DFT results

LDA (VWN) predicts that cubic GeTe (Fm-3m) has a calculated lowest direct band-gap energy E_dir of 0.240 eV. LDA predicts that ZrMoN2 (P-3m1) (+3% biaxial strain in the (11-20) plane) has a mean atomic volume of 11 Å³/atom. PBE gives orthorhombic ordered Hf0.5Ti0.5Ge (Cmmm, No. 65) an electronic DOS in a window of about ±0.2 eV centered on the Fermi energy of 0.475 states/eV per atom and an average vF of 3.844 10⁵ m/s. PBEsol gives orthorhombic Zn4PtMn3 (Cmmm, No. 65) a mean atomic volume of 13 Å³/atom. r²SCAN predicts that Li2Mg4CoAu (R-3m) (remark: doubtful: it includes the strain energy of another functional's geometry) has a formation energy per atom of -0.1 eV/atom. PBE predicts that tetragonal AlMnLa2O6 (P4/mmm, No. 123) (under 4 GPa) has a length of lattice vector a of 5.448 Å, a length of lattice vector c of 3.830 Å, a mass density of 6.655 g cm⁻³, a mean nearest-neighbour distance of 2.057 Å and an avg. NN distance at the Mn site (6 neighbors) of 1.954 Å. r2SCAN+rVV10 gives orthorhombic MoW2TaSe8 (Pmm2, No. 25) (remark: doubtful) an electronic DOS in a window of about ±0.4 eV centered on the Fermi energy of 0.240 states/eV per atom. HSE06 gives Hg3S2Te (C2) a calculated lowest direct band-gap energy E_dir of 1.239 eV. rev-vdW-DF2 gives rhombohedral TlMgCa6 (R-3m, No. 166) (+3% biaxial strain parallel to (0001), zero out-of-plane strain) an electronic DOS in a window of about ±0.2 eV centered on the Fermi energy of 0.828 states/eV per atom. PBEsol predicts that Al2PAs (R3m) (-1.2% biaxial strain in the (0001) plane) has a total energy per atom referenced to zero strain of 3.500 meV per atom and a mean in-plane stress σ∥ (positive = tensile) of -2.140 GPa. r²SCAN gives rhombohedral WTi4C2N3 (R3m, No. 160) an electronic DOS in a window of about ±0.2 eV centered on the Fermi energy of 0.404 states/eV per atom. PBEsol predicts that trigonal GaIn2P3 (P3m1, No. 156) ((0001)-plane biaxial strain: +0.5%) has an out-of-plane strain normal to (0001) of -0.278 %.